First-principles data

With DFT-HSE06, we obtain for Ga on Al's site next to S on N's site in wurtzite AlN (P63mc) (charge 0, spin 1/2, about Cs symmetry, nucleus: N with 3 Al at 1.85 to 1.89 Å and 1 Ga at 1.96 Å, 1.96 Å from the atom with the most spin, mean of 2 alike) a principal component of A(¹⁴N) with the smallest absolute value of 44.6 MHz, a ¹⁴N HFC principal value A_ii (second largest in magnitude) of 44.8 MHz, a largest-magnitude principal component of the nitrogen-14 hyperfine interaction of 56.5 MHz and a core polarisation term of the ¹⁴N isotropic HFCC of -3.12 MHz.

With DFT-PBEsol, we obtain for Pt3 on θ-TaN(0001) terminated by a full NH layer in place of the next N (lowest flat-lying form) (remark: an idealized termination) a min. d(Pt–Pt), intracluster of 2.35 Å, a shortest bond length to surface H of 2.08 Å, a net Bader charge of the cluster of -0.68 e, a total Hirshfeld spin moment of the cluster of 2.4 μ_B and a cluster–substrate binding energy excluding the relaxation of the detached cluster (positive = bound) of 2.10 eV.